| formula | symmetry | case | theory | remark | interstitial hydrogen binding energy [eV] | volume occupied by a single inserted H atom [Å³] | difference in total cell magnetic moment (with minus without one interstitial H atom) [μB] |
|---|---|---|---|---|---|---|---|
| ZrCu₄Al₈ | I4/mmm, #139 | H interstitial defect | BEEF-vdW | - | -0.84 | 2.8 | 0.00 |
| Ca₃PrPd₄ | P4/mmm, #123 | H interstitial defect | r2SCAN | 4f moments left out | 0.47 | 1.7 | 0.00 |
| Ni₃CuAl₄ | Im3̄m, #229 | H interstitial defect | PBE | - | -0.77 | 3.3 | 0.00 |
| Cu₉Mg₇Al₉Te₂₅ | P1, #1 | H interstitial defect | r2SCAN | - | -1.14 | 3.2 | 0.00 |
| SmOsSi₃ | I4mm, #107 | H interstitial defect | r2SCAN | 4f moments left out | -0.38 | 2.4 | 0.00 |
| ErNi₂Si₂ | I4/mmm, #139 | H interstitial defect | r2SCAN | 4f moments left out | -0.34 | 2.2 | 0.00 |
| Sc₂MgZrSb₄ | I4/mmm, #139 | H interstitial defect | r2SCAN | - | -0.82 | -1.3 | 0.00 |
| Gd5Pd2Bi | I4/mcm | interstitial H | r2SCAN | - | 0.98 | 0.1 | -0.43 |